Calculated properties

deposition of solid Ir from gaseous IrF<sub>6</sub> and SiH(CH<sub>3</sub>)<sub>3</sub> by IrF<sub>6</sub> + 3 SiH(CH<sub>3</sub>)<sub>3</sub> → Ir + 3 SiF(CH<sub>3</sub>)<sub>3</sub> + 3 HF, with all other species gaseous
functional: rev-vdW-DF2
remark: this method missed its lab check, putting depositions too far uphill
ΔE<sub>rxn</sub> (electronic): -10.15 eV
Gibbs reaction energy at 200 °C, all gases at 1 bar each: -11.35 eV
Gibbs reaction energy at 300 °C, all gases at 1 bar each: -11.63 eV
Gibbs reaction energy at 400 °C, all gases at 1 bar each: -11.91 eV

reaction MoI4(g) + 1/2 Si2H6(g) → Mo(s) + SiI4(g) + 3/2 H2(g)
functional: optB88-vdW//rev-vdW-DF2
remark: this method missed its lab check, putting depositions too far uphill
ΔE<sub>rxn</sub> (electronic): -1.53 eV
Gibbs reaction energy at 200 °C, all gases at 1 bar each: -1.89 eV
Gibbs reaction energy at 300 °C, all gases at 1 bar each: -1.95 eV
Gibbs reaction energy at 400 °C, all gases at 1 bar each: -2.02 eV

the reaction Ru(EtCp)2(g) + 5/2 CH3OH(g) → Ru(s) + 7 C2H4(g) + 5/2 CO(g)
functional: r2SCAN+rVV10//rev-vdW-DF2
remark: this method missed its lab check, putting depositions too far uphill
ΔE<sub>rxn</sub> (electronic): 6.94 eV
Gibbs reaction energy at 200 °C, all gases at 1 bar each: 1.57 eV
Gibbs reaction energy at 300 °C, all gases at 1 bar each: 0.58 eV
Gibbs reaction energy at 400 °C, all gases at 1 bar each: -0.40 eV

the reaction Rh(acac)3(g) + 9 HCHO(g) → Rh(s) + 9/2 C2H4(g) + 15 CO(g) + 21/2 H2(g), acac: acetylacetonate
functional: r2SCAN+rVV10//rev-vdW-DF2
remark: this method missed its lab check, putting depositions too far uphill
ΔE<sub>rxn</sub> (electronic): 15.70 eV
Gibbs reaction energy at 200 °C, all gases at 1 bar each: -0.56 eV
Gibbs reaction energy at 300 °C, all gases at 1 bar each: -3.39 eV
Gibbs reaction energy at 400 °C, all gases at 1 bar each: -6.23 eV

reaction WOF4(g) + 5/2 Si2H6(g) → WSi2(s) + 2 SiF2(g) + SiO(g) + 15/2 H2(g)
functional: r2SCAN+rVV10//rev-vdW-DF2
remark: this method missed its lab check, putting depositions too far uphill
ΔE<sub>rxn</sub> (electronic): 0.46 eV
Gibbs reaction energy at 200 °C, all gases at 1 bar each: -3.81 eV
Gibbs reaction energy at 300 °C, all gases at 1 bar each: -4.61 eV
Gibbs reaction energy at 400 °C, all gases at 1 bar each: -5.42 eV